formula; space group; system; theory; remark; result; lab value
CsNiCl3; P63/mmc; -; PBEsol; -; largest local spin magnetic moment μ_spin 1.414 Bohr magnetons; ordered moment 1 μB (hexagonal, for Ni, 1.6 K)
Al₂CS(112̄0); R3m; 6.9 Å thick film; PBEsol; -; VBM depth below vacuum 4.9 eV; -
In₂AlGaSb₄; I4̄; -; PBEsol; -; "Voigt–Reuss–Hill shear modulus 25.05 GPa; Hill Young's modulus E_H 63.99 GPa; Γ-point frequency of the computational cell's topmost phonon branch 307.5 cm^-1; mixing energy relative to InGaSb₂ and InAlSb₂ in the I4̄2d structure 1.246 meV per atom; Poisson's ratio (Hill) 0.277; empirically estimated Vickers hardness 3.783 GPa"; -
Bi₂Sb₂SeSTe₄; -; Pb atom occupying a Sb lattice site (PbSb) (site 2 of 2) in a sheet, substituted fraction x = 1/4; PBE; doubtful; "total spin magnetic moment of the cell 0.449 Bohr magnetons; largest local spin magnetic moment μ_spin 0.034 Bohr magnetons"; -
IrV; -; (110) film, about 8 Å thick, with Pt for the outermost Ir; PBEsol; -; work function φ 4.9 eV; -
ordered Hf₀.₇₅Zr₀.₂₅O₂; Pmm2; N atom occupying an O lattice site (NO) (site 6 of 6), substituted fraction x = 1/16; SevenNet-0 (machine-learned potential); -; substitution energy 5.1 eV; -
InAl₅N₆; P3m1; Ge atom occupying an Al lattice site (GeAl) (site 1 of 5), x_Ge = 20%; r2SCAN; doubtful; "total spin magnetic moment of the cell 0.086 Bohr magnetons; largest local spin magnetic moment μ_spin 0.019 Bohr magnetons"; -
Hg₂MgSeTe₂(100); I4̄m2; 9.2 Å thick film; HSE06; -; electron affinity (EA) 4.3 eV; -
CdI2-type magnesium iodide; -; isolated sheet, 3L; LDA; -; electron affinity (EA) 2.8 eV; -
L12 Pt₃Mn(111); -; 9.1 Å thick film; r2SCAN; -; γ_surf 1.8 J m⁻²; -
nickel arsenide; -; slab model of the (112̄0) surface, thickness ~7 Å, Fe replacing the outermost Ni atoms; PBE; -; "N(E) within ~0.2 eV of E_F 0.760 states/eV per atom; spin polarization ratio near the Fermi energy -23.65 %; largest local spin magnetic moment μ_spin 1.648 Bohr magnetons"; -
ordered Hf₀.₅Ti₀.₅O₂(100); C2/m; 10.1 Å thick film; PBE; doubtful: it includes the strain energy of another functional's geometry; γ_surf 0.9 J m⁻²; -
GST124; R3m; neutral vacant Te site (VTe) (next to 3 Ge), cell size N_atoms = 28; rev-vdW-DF2; -; "mean radial displacement of the defect's first coordination shell (positive outward) 0.075 Å; max. displacement of host atoms 0.287 Å"; -
NbW₂S₅Se; Cm; isolated sheet, 1 layer thick; LDA; -; N(E) within ~0.2 eV of E_F 0.399 states/eV per atom; -
CaGe₂O₅; P1̄; neutral vacant O site (VO) (site 2 of 5), 32-atom simulation cell, with respect to the elemental phases; PBE; -; defect formation enthalpy ΔH_f 3.4 eV; -
LiTi₂O₄ spinel; -; B atom occupying an O lattice site (BO), x_B = 12.5%; PBE; -; N(E) within ~0.4 eV of E_F 0.328 states/eV per atom; -
Li4Br3Cl; Pm-3m; -; LDA; doubtful; electron effective mass m* 0.39 mₑ; -
ordered In₀.₂₅Ga₀.₇₅P; R3m; S atom occupying a P lattice site (SP) (site 1 of 4), x_S = 25%; PBE; -; calculated HOMO-LUMO gap 0.000 eV; -
SnSi₂Ge₃; Cm; -; PBEsol; -; "length of lattice vector a 7.013 Å; lattice parameter b 12.12 Å; lattice parameter c 4.038 Å; theoretical density 4.648 g/cm³; average nearest-neighbor distance 2.430 Å; average distance d_avg from Sn to the 4 nearest atoms 2.618 Å"; -
SiGe₂N₄(010); P2₁/m; 6.0 Å thick film; PBE0@PBE; -; electron affinity (EA) 4.0 eV; -
LiBiSeTe; Pmn21; (100) surface, 6.7 Å film; r2SCAN; doubtful: it includes the strain energy of another functional's geometry; γ_surf 0.4 J m⁻²; -
GeSi₂C₂Sn; P3m1; neutral vacant Ge site (VGe) (site 2 of 2), 48-atom simulation cell, with respect to the elemental phases; PW91; doubtful: it includes the strain energy of another functional's geometry; defect formation enthalpy ΔH_f -1.8 eV; -
CdMgTe2; I-42d; -; revPBE+D3(BJ); -; heat of formation -0.5 eV per atom; -
Ba2Te3; I41md; (110) surface, 7.0 Å film; optB88-vdW; doubtful: it includes the strain energy of another functional's geometry; γ_surf 0.5 J m⁻²; -